AM05 run on cinnabar-type mercury telluride finished: calculated band gap Eg = 0.57 eV [experiment: HgTe (F-43m): band gap 0.0 eV (300 K)]
LDA run on InAl3Sb4 (R3m) finished: theoretical density = 4.776 g/cm^3, average distance from each atom to its closest neighbor = 2.657 Å, a = 4.379 Å, average distance from the Al site to its 4 nearest neighbors = 2.660 Å
r2SCAN run on GeSb2SeTe3 (Imm2) finished: a = 5.966 Å, b = 6.043 Å, c-axis lattice parameter = 12.25 Å, theoretical density = 5.849 g/cm^3, average distance from each atom to its closest neighbor = 2.758 Å
PBE run on Fe2CoPd (P4/mmm), +0.8% axial strain in the [100] direction finished: c-axis lattice parameter = 6.706 Å, theoretical density = 9.037 g/cm^3, average distance from each atom to its closest neighbor = 2.516 Å, minimum distance from Fe to its nearest neighbors = 2.458 Å, longest Fe–neighbour distance in the first coordination sphere = 2.999 Å, average transverse strain = -0.256 %
PBEsol run on Ti2MnCN2 (P3m1) finished: cell volume per atom = 9.0 Å³ per atom
PBEsol run on Ti8Si5Ge3 (P2/m), (001) plane strained biaxially by +3% finished: longest Ti–neighbour distance in the first coordination sphere = 3.083 Å, out-of-plane strain ε⊥ for the (001) orientation = -3.111 %
PBEsol run on HfZrSi2 (P21/c) finished: cell volume per atom = 17.0 Å³ per atom
PBE+U run on BaCaTiO4 (I4mm) finished: direction-averaged hole mass mh (harmonic mean) = 1.390 m0
PET-MAD-S 1.6 (machine-learned potential) run on VMoGeSi3 (Amm2) finished: cell volume per atom = 13.3 Å³ per atom
PBEsol run on Li2ZrF6 (P-31m), -0.5% biaxial strain in the (0001) plane finished: static dielectric constant = 9.6
PBE0@PBE run on BeZn3S4 (P3m1), +2% (11-20) biaxial strain, out-of-plane dimension fixed finished: calculated Eg^dir = 4.258 eV
PBE run on MoNbAl4 (P2), at p = 5 GPa finished: cell volume per atom = 15.6 Å³ per atom
PBE run on Ti3S2 (R32) finished: theoretical density = 4.165 g/cm^3, average distance from each atom to its closest neighbor = 2.415 Å, a = 5.435 Å, c-axis lattice parameter = 9.711 Å, average distance from the Ti site to its 8 nearest neighbors = 2.779 Å
rSCAN run on LiPt6Pd (P4/mmm), -3% [001] uniaxial strain, lateral dimensions fixed finished: calculated band gap Eg = 0.00 eV
PBE run on La2ScAlO6 (P4/mmm), at p = 6 GPa finished: effective mass of electrons = 0.62 m0
PBEsol run on Rb12IClBr10 (C2/m), at p = 1.5 GPa (remark: doubtful) finished: direction-averaged hole mass mh (harmonic mean) = 1.097 m0
HSE06 run on Ag5Ti2F13 (C2/m), (001) plane strained biaxially by +1.5% finished: calculated Eg^dir = 3.661 eV
r2SCAN run on Pr2TiAlO6 (R-3), +1% uniaxial strain along [0001] finished: magnetic moment per atom = 0.50 Bohr magnetons per atom
r2SCAN run on SrBaRhO4 (I4mm) (remark: doubtful) finished: magnetic moment per atom = 0.16 Bohr magnetons per atom
MACE-MPA-0 (machine-learned potential) run on beta-Ge3N4 (P63/m) finished: formation energy per atom = -0.11 eV per atom [experiment: Ge3N4 (phase not stated): formation enthalpy -65.3 kJ/mol, or -0.0967 eV/atom (298 K)]
PBE run on La2ZnTi3O10 (I-4m2), (001) plane strained biaxially by +0.5% finished: out-of-plane strain ε⊥ for the (001) orientation = -0.735 %
HSE06 run on iridium triantimonide (Im-3), -1.6% axial strain in the [111] direction finished: calculated Eg^dir = 0.702 eV
PBE run on In3Pb2Se2 (R-3m) finished: N(E) within ~0.2 eV of EF = 0.592 states/eV per atom
PET-OMat-S+D3(BJ) (machine-learned potential) run on WMo3S8 (P-6m2) finished: lowest zone-centre optic mode frequency (negative when imaginary) = 17.74 cm^-1
r2SCAN run on Au5Cu3Sn8 (C2/m), (001) plane strained biaxially by -1.5% finished: longest Cu–neighbour distance in the first coordination sphere = 2.843 Å, out-of-plane strain ε⊥ for the (001) orientation = 1.791 %
PET-OMat-S (machine-learned potential) run on HfVW2Si4 (Pmm2) finished: lowest zone-centre optic mode frequency (negative when imaginary) = 63.31 cm^-1
r2SCAN run on Ta3NbS8, 2D form, both in-plane lattice constants changed by +3% finished: N(E) within ~0.2 eV of EF = 0.645 states/eV per atom, strain energy per atom = 29.27 meV/atom, avg. in-plane σ2D (tension > 0) = 4.550 N/m
LDA (VWN) run on ScSbSe2Te (R3m) finished: effective mass of electrons = 1.30 m0
PBEsol run on CdMg2CuO4 (Pm) finished: magnetic moment per atom = 0.12 Bohr magnetons per atom
MACE-MPA-0 (machine-learned potential) run on Fe7Ni (Im-3m), -3% axial strain in the [110] direction finished: cell volume per atom = 11.7 Å³ per atom
PW91 run on WO2Cl (P4/mmm) finished: N(E) within ~0.2 eV of EF = 0.399 states/eV per atom, average vF = 5.706 10⁵ m/s
r²SCAN+rVV10 run on CrNbO4 (I-4m2), -0.5% biaxial strain in the (110) plane finished: magnetic moment per atom = 0.50 Bohr magnetons per atom